DFT results

polar orthorhombic (Pca21) ZrO2 with Sr on 3.12% of the cation sites and W on 3.12% of the cation sites, stress-free, one quasi-random Zr30SrWO64 cell, uniform polarization reversal with oxygen crossing the cation planes, through Pbcm by r²SCAN (remark: the same calculation in r2SCAN+rVV10 missed its lab check; real films switch at far lower fields) → theoretical intrinsic coercivity from the steepest slope of the polarization-reversal path, forward 14.9 MV/cm, E_c,int from the path's maximum slope, backward direction 15.8 MV/cm
AuAl2 (space group Fm-3m), Rh on Au's site, rich limits set by the pure elements or spontaneous vacancies, ignoring other compounds by optB86b-vdW on r2SCAN geometries (remark: not checked against measurements) → solution energy of Rh under Au-rich conditions, relative to bulk Rh -0.94 eV, solution energy of Rh under Al-rich conditions, relative to bulk Rh -2.26 eV
clean Ge(001)-(2×1) surface, neutral S atom on Ge's site, in-plane supercell area 1.28 nm² by r2SCAN+rVV10 (remark: includes a rearrangement of the surface) → mean S–host bond distance at a fourth-layer site beneath a dimer row 2.41 Å
beta-Ga2O3 (space group C2/m), F_O–Fe_Ga, global-minimum configuration found for each charge state by HSE06 (remark: the supercell may bias an open shell's anisotropy; not checked against measurements) → lowest eigenvalue of the elastic dipole tensor in charge state 0 (positive for lattice expansion) 5.0 eV, second-largest principal component of the elastic dipole tensor for charge state 0 (positive if the defect expands the lattice) 6.1 eV, largest principal value of the elastic dipole tensor in charge state 0 (positive for lattice expansion) 8.5 eV
ZrC (space group Fm-3m), Ge on C's site, rich limits set by the pure elements or spontaneous vacancies, ignoring other compounds by RPBE on r2SCAN geometries (remark: not checked against measurements) → solution energy of Ge under Zr-rich conditions, relative to bulk Ge 1.85 eV, solution energy of Ge under C-rich conditions, relative to bulk Ge 2.72 eV
Al(CH3)3(ads) on (Al,Ni)-terminated NiAl(110) with PF3(ads) already present at 2.1 nm⁻², slab cell with a surface area of 0.94 nm² by rev-vdW-DF2 → d(Al_ads–Ni_surf), shortest 2.52 Å, minimum Al-Al bond length between adsorbate and surface 2.76 Å, d(C_ads–Al_surf), shortest 2.16 Å, longest intra-adsorbate Al-C bond length 2.25 Å
one Cs adatom on free-standing monolayer 1T-PtSe2 with one Pt vacancy, activated state for permeation through the membrane by r2SCAN+rVV10 → deformation energy of the sheet 2.72 eV
wurtzite BeO, V_Be-mediated Ca_Be diffusion, path: the lowest for long-range travel within one plane, charge -2 by r²SCAN (remark: a rival form or path lies close; not checked against measurements) → diffusion barrier at -1.5% volume change under isotropic (hydrostatic) strain 2.237 eV, diffusion barrier at +1.5% volume change under isotropic (hydrostatic) strain 2.162 eV, migration barrier E_m (ε_biaxial = -2%, (001) plane) 2.170 eV, migration barrier E_m (ε_biaxial = +2%, (001) plane) 2.225 eV, minimum hopping barrier among orientations at ε = -1% under uniaxial stress σ ∥ [100] 2.131 eV, minimum hopping barrier among orientations at ε = +1% under uniaxial stress σ ∥ [100] 2.170 eV
(V_O + N) near the interface of β-Ga2O3(-201) with overlying amorphous Al2O3, 0.7 angstroms inside the Al2O3 (amorphous) from interface 2 by HISS (remark: one site in one model; a metastable level in HSE06; the defect moves or rebonds away from this site; includes a wider rearrangement of the stack; an unsure charge correction; the same calculation in HSE06 missed its lab check) → (+4/+3) trap energy level above the β-Ga2O3 valence band (E_T − E_V) 3.12 eV
baddeleyite (ZrO2), Si_Zr–V_O, charge +1, spin 1/2, on the O site with 3 Zr at a mean 2.09 Å, about C1 symmetry, nucleus: O with 3 Zr at 2.05 to 2.13 Å, 3.49 Å from the atom with the most spin by r2SCAN on HSE06 geometries (remark: this charge is never the stable one) → nuclear quadrupole coupling constant of ¹⁷O 0.80 MHz, spin-up minus spin-down electron count in the atom's Voronoi cell 0.049 electrons
Ge(100)-(2×1), with one I on each dimer atom, etch step (*Ge)2(*GeI)GeI + I(g) → (*Ge)2GeI2 + *GeI• (I• breaking the Ge-Ge dimer bond), 1.28 nm² cell by rev-vdW-DF2//r2SCAN+rVV10 (remark: r2SCAN+rVV10 missed its lab check on barriers; a barrierless path may exist; its electronic state is in doubt; semilocal DFT tends to lower or remove radicals' barriers) → activation energy from the adsorbed state 0.42 eV, max_(i<j) (E_j − E_i) along the reaction path 0.42 eV
Ti at the Σ9 (221)[1-10] symmetric tilt grain boundary in fcc Ir, 1.13 solute atoms per nm² by r²SCAN (remark: this method missed its lab check) → most negative segregation energy among the sites, from the most stable site in bulk Ir (negative = attractive) -0.23 eV
TiAl (space group P4/mmm), free-standing 1.28 nm diameter [100] nanowire, indices of the four-atom cell, 32 atoms per repeat, as Al16Ti16, 300 K, current along the wire by RPBE on rescaled r2SCAN geometries (remark: not checked against measurements) → ballistic conductance G_b 4.37 G₀, ballistic electrical conductance divided by cross-section area 0.256 ×10¹⁵ S/m², ratio of ballistic conductance per cross-sectional area to that of the bulk 0.301, conductivity relative to bulk at the same constant relaxation time 0.101, majority-spin fraction of the ballistic conductance 51 %
a single Cr adatom at a B step (with a triangular microfacet) of Pt(111) by RPBE (remark: the same calculation in r2SCAN+rVV10 missed its lab check on barriers; the saddle is unconfirmed) → interlayer hopping barrier E_a, upper step edge → lower terrace 0.440 eV, step-edge (Ehrlich–Schwoebel) barrier for interlayer hopping, descent saddle minus terrace saddle 0.346 eV
Cu_Si at the (103)[010] symmetric tilt grain boundary in C11b MoSi2, most favorable segregation site, 1 solute per 0.99 nm² by r²SCAN → nearest Si neighbor distance of the Cu solute 2.56 Å, nearest Mo neighbor distance of the Cu solute 2.63 Å, net atomic charge of the Cu solute (Bader) -0.16 e, Voronoi volume of the Cu solute 13.4 Å³
beta-Si3N4 (space group P63/m), Al_Si–V_N, at the N site with 3 Si neighbors (average distance 1.73 Å), spin moment 0 μB in the +2 charge state and 1 μB in the +1 charge state by r²SCAN (remark: one charge is never the lowest (negative U)) → total mass-weighted distortion ΔQ (+2/+1) 4.18 amu^½ Å, largest single-atom relaxation between charge states +2 and +1 0.47 Å
amorphous In-Zn oxide (In:Zn = 1:2), O atom (bonded to 1 In and 3 Zn at 1.90 to 2.26 Å), defect-free, quenched sample 6 by r²SCAN (remark: such values missed their lab check; a learned potential made the glass) → C_Q(¹⁷O) -2.12 MHz, quadrupole asymmetry parameter η 0.58
monoclinic HfO2 (space group P21/c), La on Hf's site next to Nb on Hf's site, in its lowest form at each charge by HSE06 (remark: the supercell may bias an open shell's anisotropy; not checked against measurements) → lowest of the three principal elastic dipole components, charge -1, Fermi level pinned to the VBM (positive = lattice dilation) 10.9 eV, intermediate principal component of the defect elastic dipole in charge state -1, Fermi energy at the valence-band maximum, positive for a defect that expands the host 16.5 eV, highest principal component of the elastic dipole tensor, P_max (charge state -1, Fermi level at the valence band maximum, positive for expansion of the host) 21.6 eV
the aqueous cleavage of the Sn-O bond of Sn(OH)F2-OSn(OH)3 (a cluster model of SnO2) by F⁻, 3 further explicit waters, etchant at 1 mol/L, an alternative to the lowest path found, a path on which the metal first binds the new group by PBE0-D3(BJ)/SMD//B3LYP-D4 (remark: this method missed its lab check; the metal has fewer neighbors than in many solids, so may react far more easily than its film; the metal may hold too few waters; ωB97M-V's barriers on metals are below measured ones; forms with a further bridge, which can be much lower, were left out) → activation free energy at 25 °C (largest rise from the reactants or any earlier minimum) 65.0 kJ/mol
layered hexagonal phase of GaN containing zinc at 16.7% and zirconium at 16.7% of the cation sites, constrained to stay flat, lattice-matched in plane to wurtzite (0001), biaxially strained by +2%, one SQS supercell (Ga32Zn8Zr8N48) by LDA (remark: not checked against measurements) → lattice constant a 3.303 Å, lattice constant c 4.793 Å
polar Pca2_1 HfO2(001) slab between the (110) faces of two molybdenum electrodes shorted together, 8 cation planes thick, bcc Mo strained to fit the film, abrupt single-domain model, polarization counted from cubic fluorite, with 1/2 O removed and 1/2 N added for each outermost cation at its top interface, at the bottom electrode by PBEsol with a finer k-mesh on r2SCAN+rVV10 geometries (remark: the same calculation in r2SCAN+rVV10 missed its lab check; includes any change in the interface's bonding) → change in electron Schottky barrier height on polarization reversal (P away from minus toward the electrode) -0.52 eV
PtSSe on HfS2 with the S plane at the interface (S-Pt-Se upward), AbC CbA stacking, sites labeled bottom to top, uppercase for anions and lowercase for cations, strained to the same lattice parameter by HSE06-D3(BJ) on r2SCAN+rVV10 geometries (remark: not checked against measurements; sensitive to the layer spacing, which this method didn't relax) → energy measured from that of the AbC AcB stacking sequence 126.23 meV per unit cell
α-cristobalite SiO2(101) with a single-silanol surface concentration of 4.9 × 10¹⁴ cm⁻², reaction O-Ge(OEt)3* + Se(SiMe3)2 → O-Ge(OEt)2(Se(SiMe3))* + SiMe3(OEt) (ligand swap with a co-reactant; following O-H* + Ge(OEt)4 → O-Ge(OEt)3* + EtOH; the grafted Ge is bonded to one O of the surface), A_cell = 1.63 nm² by RPBE//r2SCAN+rVV10 (remark: not checked against measurements) → reactant adsorption energy (negative if bound) 0.39 eV, E(separated products) − E(separated reactants) -0.56 eV, reaction energy at the best site found, after byproduct desorption and relative to the separated reactants -0.55 eV, pre-desorption reaction energy E_rxn (vs. separated reactants) -0.10 eV, desorption energy E_des of the gaseous product -0.47 eV
cubic ZnSe, Ir_Zn by r2SCAN with HSE06 band edges → max. stable charge state q 2 e, q_min (lowest stable charge state) -1 e